Calculated properties

Al3BAs4 (Cm, no. 8)
functional: PET-MAD-S 1.6 (machine-learned potential)
bulk elastic modulus: 79 GPa

Sc5Ir4Pd (P4/mmm, no. 123)
functional: PET-OMAD-S (machine-learned potential)
bulk elastic modulus: 150 GPa

Cr6N2AsP (I-42m, no. 121)
functional: GGA-PBEsol
remark: doubtful
bulk elastic modulus: 232 GPa

BaSn2Ge2 (I4/mmm)
functional: PET-OMat-S (machine-learned potential)
bulk elastic modulus: 47 GPa